First-principles data

Q: What does r2SCAN+rVV10 give for glassy Sb52Te33S15 (remark: a learned potential made the glass)?
A: The material density is 5.624 g/cm³, the Young modulus is 23.8 GPa, the average coordination number Z is 2.68, the average distance between bonded atoms is 2.805 Å and the ΔE_form is -0.0158 eV/atom.

Task: estimate the r2SCAN result for glassy 39.9In2O3–39.2SiO2–21GeO2 (mol%) (remark: a learned potential made the glass).
Answer: static dielectric constant ε0 11.6

Task: estimate the r2SCAN with HSE06's shift result for glassy 30.6In2O3–43.1ZnO–18.1SnO2–8.3Ga2O3 (mol%) (remark: a learned potential made the glass).
Answer: n(633 nm) 2.103

Q: What does r2SCAN give for glassy Hf0.67Zr0.33O0.839N0.774 (remark: a learned potential made the glass)?
A: The static dielectric constant ε0 is 27.2.

Task: estimate the r2SCAN with HSE06's shift result for glassy Ge22In13Te42Se23 (remark: a learned potential made the glass).
Answer: n(1550 nm) 3.823

Q: What does r2SCAN+rVV10 give for amorphous Si85Al15 oxynitride with 52% N (remark: a learned potential made the glass)?
A: The material density is 2.861 g/cm³, the Young modulus is 178 GPa, the mean cation coordination number is 4.03, the average distance between bonded atoms is 1.718 Å and the ΔE_form is -1.91 eV/atom.

Q: What does r2SCAN give for amorphous Co68B16Zr16 (remark: a learned potential made the glass)?
A: The material density is 8.003 g/cm³, the average coordination number Z is 12.0, the average distance between bonded atoms is 2.535 Å and the ΔE_form is -0.0837 eV/atom.

Q: What does r2SCAN+rVV10 give for glassy Zr0.9La0.1O0.995N0.636 (remark: a learned potential made the glass)?
A: The material density is 5.605 g/cm³, the Young modulus is 134 GPa, the mean cation coordination number is 5.99, the average distance between bonded atoms is 2.191 Å and the ΔE_form is -2.85 eV/atom.

Task: estimate the r2SCAN with HSE06's shift result for glassy 75.4In2O3–15.8ZnO–8.8WO3 (mol%) (remark: a learned potential made the glass).
Answer: n(633 nm) 2.153

Task: estimate the r2SCAN result for amorphous Si74Al26 oxynitride with 37% N (remark: a learned potential made the glass).
Answer: static dielectric constant ε0 6.85

Q: What does r2SCAN+rVV10 give for glassy Sb36Ge31Se33 (remark: a learned potential made the glass)?
A: The material density is 5.348 g/cm³, the Young modulus is 31.7 GPa, the average coordination number Z is 3.08, the average distance between bonded atoms is 2.628 Å and the ΔE_form is -0.0217 eV/atom.

Q: What does r2SCAN give for amorphous Si89Al11 oxynitride with 51% N (remark: a learned potential made the glass)?
A: The static dielectric constant ε0 is 6.87.

Q: What does r2SCAN with HSE06's shift give for amorphous Al30Sn30Zn25In15 oxide (remark: a learned potential made the glass)?
A: The n(633 nm) is 1.942.

Q: What does r2SCAN with HSE06's shift give for glassy 83.7TiO2–16.3Ta2O5 (mol%) (remark: a learned potential made the glass)?
A: The calculated optical gap E_opt from Tauc extrapolation is 4.13 eV and the n(633 nm) is 2.339.

Task: estimate the r2SCAN with HSE06's shift result for glassy Ge15Se38Te37S10 (remark: a learned potential made the glass; this method failed a lab check: Tauc gap, between like materials).
Answer: calculated optical gap E_opt from Tauc extrapolation 1.03 eV

Task: estimate the r2SCAN with HSE06's shift result for amorphous Ge23As22Ga16Se39 (remark: a learned potential made the glass; this method failed a lab check: Tauc gap, between like materials).
Answer: calculated optical gap E_opt from Tauc extrapolation 1.10 eV

Task: estimate the r2SCAN+rVV10 result for amorphous Sb21Se79 (remark: a learned potential made the glass).
Answer: average coordination number Z 2.27 and ΔE_form -0.0344 eV/atom

Task: estimate the r2SCAN result for glassy As45Se33Te17S5 (remark: a learned potential made the glass).
Answer: static dielectric constant ε0 13.1

Q: What does r2SCAN with HSE06's shift give for amorphous Ge20Sn6Te74 (remark: a learned potential made the glass)?
A: The n(1550 nm) is 4.582.

Q: What does r2SCAN give for glassy 47.1Ta2O5–52.9SiO2 (mol%) (remark: a learned potential made the glass)?
A: The static dielectric constant ε0 is 10.5.

Q: What does r2SCAN with HSE06's shift give for amorphous Ta50Al36Ti14 oxide (remark: a learned potential made the glass)?
A: The calculated optical gap E_opt from Tauc extrapolation is 4.56 eV and the n(633 nm) is 2.000.

Task: estimate the r2SCAN result for glassy 83.7ZnO–16.3Ga2O3 (mol%) (remark: a learned potential made the glass).
Answer: static dielectric constant ε0 12.1

Q: What does r2SCAN+rVV10 give for glassy Ge50Ga6Te44 (remark: a learned potential made the glass)?
A: The material density is 5.472 g/cm³, the Young modulus is 37.7 GPa, the average coordination number Z is 3.19, the average distance between bonded atoms is 2.642 Å and the ΔE_form is 0.0365 eV/atom.

Task: estimate the r2SCAN+rVV10 result for glassy 83In2O3–5.7Ga2O3–11.3SiO2 (mol%) (remark: a learned potential made the glass).
Answer: material density 6.536 g/cm³, Young modulus 107 GPa, mean cation coordination number 5.52, average distance between bonded atoms 2.127 Å and ΔE_form -1.87 eV/atom